Computed values

We ran LC-ωPBE-D3(BJ)/SMD//B3LYP-D4 on the aqueous cleavage of the Si-N bond of SiH(NH2)2-NHSiH3 (a cluster model of hydrogen-rich nitride or polysilazane) by water (3 further explicit waters, in pure water, associative path) (remark: this method missed its lab check; the change with temperature is unreliable; ωB97M-V's Si-N barriers are far below those from measured etch rates) and found that its log10 of the Eyring rate constant per bond (s⁻¹) in pure water at 80 °C is 1.1 and its log10 of the Eyring rate constant per bond (s⁻¹) in pure water at 160 °C is 1.8.

When a C atom (in C14H17Ru; bonded to 2 H and C, and to 2 Ru of the surface) of the adsorbed product of the step Ru(EtCp)2 → C14H17Ru* + H* (Ru(EtCp)2 dissociates at a C-H bond of an ethyl's CH3) on Ru(0001), with a quarter layer of O in hcp hollows (2×2) (coverage 0.99 per nm²) is calculated with PBEsol ΔSCF on r²SCAN+rVV10 geometries (remark: not checked against measurements; the product may have lower forms), the shift in carbon 1s binding energy from that of carbon bonded to H, 2 C and Ru in gaseous bis(ethylcyclopentadienyl)ruthenium, 1.43, 1.43 and 2.18 Å from its non-hydrogen neighbors, once the adsorbate-free surface's work function is added is -0.92 eV.

We ran r²SCAN-D4/SMD//B3LYP-D4 on the bond-cleaving attack of water, assisted by H3PO4, on the Si–O bond of the SiON cluster model Si(NHSiH3)2(OH)-OSiH3 in the aqueous phase (3 further explicit waters, etchant at 1 mol/L, associative path) (remark: this method missed its lab check) and found that its complexation free energy at 25 °C (reactant complex minus separated reactants) is 34.3 kJ mol⁻¹, its Gibbs energy of activation Δ‡G for TS1 measured from the isolated reactants (formation of the Si-O bond, 25 °C) is 62.9 kJ mol⁻¹, its Gibbs free energy at 25 °C of adduct intermediate Int1 referenced to the infinitely separated reactants is 28.2 kJ mol⁻¹, its second-intermediate free energy referenced to the free reactants (adduct, 25 °C) is 25.7 kJ mol⁻¹, its ΔG(INT3, adduct) vs. separated reactants at 25 °C is 47.5 kJ mol⁻¹ and its Gibbs free energy of the fourth transition state (Si-O bond cleavage) relative to the separated reactants at 25 °C is 60.7 kJ mol⁻¹.

When the reaction O-H* + Ti(NMe2)4 → O-Ti(NMe2)3* + HNMe2 (Ti(NMe2)4 = tetrakis(dimethylamido)titanium) on methylated amorphous SiO2 (a model of SiOCH), with 2.8 Si-CH3 and 1.4 OH per nm² (1.45 nm² cell, gas at 10 Pa) is calculated with transition-state theory on optB88-vdW//r²SCAN+rVV10 (remark: r2SCAN+rVV10 missed its lab check on sticking probabilities; an upper limit; no saddle was found; one patch of a glass that a learned potential made; the slab may have a lower form), the lg(r_net / s⁻¹) per site, competing pathways excluded, T = 150 °C is 4.2, the lg(r_net / s⁻¹) per site, competing pathways excluded, T = 250 °C is 4.2, the lg(r_net / s⁻¹) per site, competing pathways excluded, T = 350 °C is 4.1 and the lg(r_net / s⁻¹) per site, competing pathways excluded, T = 450 °C is 4.1.

When an O atom (bonded to 3 In and 1 Zn; 3.13 Å from the defect) at an O vacancy (charge +2; the missing O was bonded to 1 In, 1 Ga and 2 Zn; nearest metals Ga at 1.9 Å, In at 2.1 Å, Zn at 2.5 Å, Zn at 2.5 Å and In at 3.7 Å) in InGaZnO4 quenched into the amorphous state at 3 K ps⁻¹ is calculated with LAK on r²SCAN geometries (remark: such values missed their lab check; a learned potential made the glass), the electric quadrupole coupling constant C_Q of the O-17 nucleus is 1.44 MHz.

When the gas-phase reaction Sn(iPr)(NMe2)3 + H2O → Sn(iPr)(NMe2)2(OH) + HNMe2 is calculated with transition-state theory on ωB97M-V//PBE0-D3(BJ) (remark: not checked against measurements; the reactants first form a complex; the barrier from the reactants' complex may be much higher), the log10 of the reaction frequency per molecule (s⁻¹) in 100 Pa of co-reactant at 200 °C is 1.7, the log10 of the reaction frequency per molecule (s⁻¹) in 100 Pa of co-reactant at 300 °C is 1.9 and the log10 of the reaction frequency per molecule (s⁻¹) in 100 Pa of co-reactant at 400 °C is 2.0.

When MeOH adsorbed on β-Si3N4(0001) with 6.0 NH2 and 6.0 NH per nm² (coverage 0.67 per nm², intact) is calculated with CCSD(T)-corrected RPA+rSE//r²SCAN+rVV10 (remark: not checked against measurements), the adsorption energy, defined as E(adsorbate/surface) − E(surface) − E(free adsorbate) is -0.46 eV.

We ran DFT-LDA on wz-Al0.75Sc0.25N with Si and compensating vacancies on 18.8% and 6.25% of the cation lattice sites, respectively (stress-free, one quasi-random Al24Sc12Si9N48 cell, single domain) (remark: not checked against measurements) and found that its piezoelectric coefficient e33 is 3.06 C m⁻², its piezoelectric coefficient e31 is -0.68 C m⁻², its piezoelectric coefficient e15 is -0.22 C m⁻² and its e31,f is -2.57 C m⁻².

We ran r²SCAN+rVV10 on Zn/Si co-substituted wurtzite AlN with cation-site fractions of 16.7% Zn and 16.7% Si ((0001) film at +1% biaxial strain, one quasi-random Al32Zn8Si8N48 cell) (remark: this method missed its lab check) and found that its in-plane optical dielectric constant (perpendicular to c) is 4.50 and its ε∞ (E ∥ c) is 4.65.

When the band of the Ge-N stretch of NH2 bonded to Ge (mixed with the wag of NH2 bonded to Ge; the lower in wavenumber of 2 such; one mode per cell) at the reacting site after the step NH3(g) → NH2* + H* (at the two atoms of one dimer (bare Ge and bare Ge)) on otherwise H-terminated Si(001)-2×1 (2.4 nm² cell) is calculated with rev-vdW-DF2 (remark: not checked against measurements; the product may have lower forms), the surface-normal component of the infrared intensity per cell is 41 km/mol.

We ran r²SCAN+rVV10 on GaCl3 on Ir(111) with one fcc-hollow O per four surface Ir atoms in a (2×2) arrangement (coverage 0.98 per nm², intact) (remark: at best metastable, as a reacted form is lower in r2SCAN+rVV10) and found that its net atoms-in-molecules (Bader) charge on the adsorbate is 0.11 e and its adsorbate-induced work-function shift, Δφ is 0.39 eV.

When the reaction MoCl5 → MoCl4* + Cl* at a full inhibitor layer of methanethiol (bound by MeSH → CH3S* + ½ H2; 7.8 per nm²), less one molecule per cell, on Mo(110) (clean surface) (1.54 nm² cell, gas at 10 Pa) is calculated with transition-state theory on rev-vdW-DF2//r²SCAN+rVV10 (remark: not checked against measurements; each molecule is taken to wait as the bound ion; from a constrained structure, not a true saddle; the adsorbed precursor is ionized, so this holds only at about one per cell; the inhibitors move aside, over an unknown barrier; with estimated vibrations), the Arrhenius activation energy of the surface reaction starting from the adsorbed state at 400 °C is 1.00 eV, the log10 of the rate constant from the adsorbed state in s⁻¹ at 400 °C is 4.5 and the lg(rf / s⁻¹) per site, reverse reaction excluded, T = 400 °C is 3.9.

When a-In-Ga-Zn-O (In:Ga:Zn = 2:3:1) containing an O_i defect (at a site where it rests at charge 0 as a peroxide ion, with O bonded to Ga at 2.11 Å, In at 2.20 Å, In at 2.54 Å, and O bonded to Ga at 2.16 Å, In at 2.17 Å, In at 2.48 Å) is calculated with HSE06 (relaxed in HSE06) (remark: a learned potential made the glass; not checked against measurements, and a related check on crystals missed; one site in one model; includes a lasting rearrangement of the glass; a lower form of another sort isn't counted), the trap depth Ec − Et (0/-) is 0.79 eV, the trap depth Ec − Et (-/2-) is 1.75 eV, the trap level Et − Ev (0/-) is 2.11 eV and the trap level Et − Ev (-/2-) is 1.15 eV.

We ran RPBE ΔSCF on r²SCAN+rVV10 geometries on an F atom (bonded to Ti) of intact adsorbed TiF4 on bare Rh(111) (coverage 1.01 per nm²) (remark: its lab check passed, but had no case like this) and found that its F 1s binding energy (referenced to the Fermi level, calibrated to one measured line) is 683.78 eV.

When the gas-phase reaction MoO2Br2 + B(OH)(OSiH3)2 → MoO(OB(OSiH3)2)(OH)Br2 (second reactant: a molecular model of boron's hydroxyl; surface modeled: silica) is calculated with ωB97X-D3(BJ), the r(H···O) in the product (cleaved bond) is 4.08 Å, the Mayer bond order (MBO) of the cleaved H–O bond in the product is 0.00, the length of the new molybdenum–oxygen bond in the reaction product is 1.85 Å, the Mo–O Mayer bond order in the product (new bond) is 0.95, the length of the new hydrogen–oxygen bond in the reaction product is 0.97 Å and the H–O Mayer bond order in the product (new bond) is 0.92.

When AlH(CH3)* → Al(CH3)* + H* on Al/Rh-terminated RhAl(110) is calculated with rev-vdW-DF2 (remark: this method missed its lab check; a bond is so stretched that an adsorbate may be little more than its pieces), the Ea from the adsorbed reactant is 0.03 eV.

When Si–O bond scission in aqueous Si(OH)F2-OSi(OH)3, a molecular model of SiO2, by H2O with the aid of H3PO4 (3 further explicit waters, etchant at 1 mol/L, associative path) is calculated with r²SCAN-D4/SMD//B3LYP-D4 (remark: this method missed its lab check), the overall free-energy barrier ΔG‡ (25 °C, largest climb from the reactants or any earlier minimum) is 52.8 kJ mol⁻¹ and the base-10 logarithm of the per-bond Eyring rate in s⁻¹ at 25 °C and an etchant concentration of 1 mol L⁻¹ is 3.5.

When Pca2₁ ZrO2 ((001) film at -2% biaxial strain, uniform polarization reversal with the polar and spacer layers swapping roles) is calculated with r²SCAN+rVV10 (remark: not checked against measurements), the ΔEsw (switching barrier) is 46.6 meV per formula unit and the spontaneous polarisation along c, taken as half the switched charge is 60.7 μC cm⁻².

When Ni4Sc3Si4 (Immm) (r2SCAN structure, axes a < b < c) is calculated with PBEsol + Boltzmann transport with a constant mean free path (remark: not checked against measurements), the [ρ(B) − ρ(0)]/ρ(0) (orbital, B ⊥ J, mean of three axes, Bλ = 100 T nm) is 2.4 %, the [ρ(B) − ρ(0)]/ρ(0) (orbital, B ⊥ J, mean of three axes, Bλ = 1000 T nm) is 53 %, the relative resistivity change from orbital motion in a longitudinal magnetic field, averaged over three axes at Bℓ = 100 T nm is 1.2 % and the relative resistivity change from orbital motion in a longitudinal magnetic field, averaged over three axes at Bℓ = 1000 T nm is 21 %.

When a nearest-neighbor B_C–F_C pair in 4H-silicon carbide (4H polytype, charge +2, on the C site with 4 Si at 1.89 Å and the C site with 4 Si at 1.88 to 1.90 Å, atom: B with 4 Si at 1.84 to 1.97 Å, part of the defect) is calculated with HSE06 ΔSCF on r²SCAN geometries (remark: such values missed their lab check, which had only other elements), the B 1s XPS chemical shift vs. B on the Si site (q = -1) is -2.35 eV.

When gaseous PtCl2 is calculated with ωB97M-V//PBE0-D3(BJ) (remark: spin-orbit coupling is treated only roughly), the energy of the broken-symmetry singlet relative to the triplet is 27.5 kJ mol⁻¹.

When the gas-phase dissociation Rh(acac)(CO) → Rh(CO) + acac (acac: acetylacetonato) is calculated with r²SCAN-D4//ωB97X-D3(BJ) (remark: not checked against measurements), the bond dissociation energy D_0 is 3.69 eV.

We ran rev-vdW-DF2 on substitutional Ga at the Ru site 1.3 Å below the Al-terminated RuAl(100) surface (remark: this method missed its lab check on pure metals) and found that its energy change on replacing one ruthenium atom with gallium drawn from gaseous GaH3 less 3/2 H2, the removed atom going to solid ruthenium is -0.18 eV and its energy of the impurity at this site relative to the same kind of site 4.3 Å deep (negative means more stable here) is 0.88 eV.

When polar Pca2₁ Hf0.5Zr0.5O2 containing Sb on 12.5% of cation sites together with compensating O-site vacancies on 3.12% of O sites (stress-free, one quasi-random Hf14Zr14Sb4O62 cell, uniform polarization reversal through the tetragonal structure) is calculated with r²SCAN+rVV10, the anion switching displacement relative to the cations (mean) is 0.441 Å and the effective charge of an anion over its travel is -1.87 e.

We ran ωB97M-V//ωB97X-D3(BJ) on the breakup of the free negative ion NbI2⁻ into NbI⁻ and I fragments (remark: not checked against measurements; a ground state's spin is unsure) and found that its ΔE_diss(0 K) is 4.15 eV.

When solid C2H4Cl6Si2 (SMILES Cl[Si](Cl)(Cl)CC[Si](Cl)(Cl)Cl) (molecular crystal, space group P21/c, 2 formula units per primitive cell) is calculated with rev-vdW-DF2, the density ρ is 1.840 g cm⁻³, the length of the unique-axis lattice vector is 9.369 Å and the lowest non-acoustic phonon frequency at the Gamma point is 35 cm^-1.

We ran HSE on an O vacancy near the interface of amorphous HfO2 on amorphous InGaZn4O7 (0.6 Å into the amorphous InGaZn4O7 from interface 1, total charge +2, reaction: H in the O vacancy + H on a nearby anion → the vacancy + H2) (remark: one path at one site in one model; not checked against measurements) and found that its activation barrier in the forward direction is 0.85 eV.

We ran DD-PBE0 on HSE06 geometries on a nearest-neighbor Si_Hf–N_i pair in monoclinic hafnium oxide (P21/c) (charge 0, spin 1/2, about C1 symmetry, nucleus: Si with 4 O at 1.68 to 1.85 Å and 1 N at 1.87 Å, part of the defect, 1.87 Å from the atom with the most spin) (remark: this charge is never the stable one) and found that its N↑ − N↓ in the atom's Voronoi cell is -0.003 electrons.

When the gas-phase dissociation AlBr3(NHMe2) → AlBr3 + HNMe2 is calculated with B2GP-PLYP-D3(BJ)//ωB97X-D3(BJ) (remark: not checked against measurements), the bond dissociation energy D_0 is 1.86 eV.

We ran r²SCAN+rVV10 with HSE06 band edges on Sn on W's site in 2H-WS2 (P63/mmc) and found that its minimum stable charge q_min is -2 e.

When an extra Cu atom in amorphous SiO2 with one OH group to six Si (Fermi level at mid-gap) is calculated with r²SCAN (remark: not checked against measurements; the glass is a bond-switching model), the ground-state charge state is 1 e.

We ran HSE06 on r²SCAN geometries on Ti migration by the interstitial mechanism in TaC (Fm-3m) (remark: not checked against measurements; a hybrid on so coarse a k-mesh is unreliable in a metal) and found that its 3D migration barrier is 0.77 eV.